When Mo(CO)6 adsorbed on a full inhibitor layer of butyltrihydroxysilane (bound by Si(nBu)(OH)3 → SiC4H11O3* + ½ H2; 5.4 per nm²) on clean W(110) (1.48 nm² supercell) is calculated with transition-state theory on optB88-vdW//r2SCAN+rVV10 (remark: not checked against measurements; with estimated vibrations), the log10 of the rate constant of molecular desorption in s⁻¹ (150 °C) is 11.0, the log10 of the rate constant of molecular desorption in s⁻¹ (250 °C) is 12.1 and the log10 of the rate constant of molecular desorption in s⁻¹ (350 °C) is 12.7.
When tricarbonyl(trimethylenemethane)ruthenium adsorbed on a full inhibitor layer of ethanethiol (bound by EtSH → C2H5S* + ½ H2; 5.0 per nm²), less one molecule per cell, on bare TiN(100) (1.78 nm² cell) is calculated with transition-state theory on optB88-vdW//r2SCAN+rVV10 (remark: not checked against measurements; with estimated vibrations), the Arrhenius activation energy of molecular desorption (250 °C) is 1.17 eV, the log10 of the rate constant of molecular desorption in s⁻¹ (150 °C) is 5.4, the log10 of the rate constant of molecular desorption in s⁻¹ (250 °C) is 8.1 and the log10 of the rate constant of molecular desorption in s⁻¹ (350 °C) is 9.9.